MgZnO2 (Pmc21) with Sn on 6.25% of the Zn sites (1.3×10²¹ cm⁻³), ordered alloy, periodic array of neutral dopants, at the undoped r2SCAN lattice, no spin-orbit coupling / r²SCAN (remark: not checked against measurements; one dopant per cell can't show mixed charge states) / number of free charge carriers in the host bands per impurity atom 0.00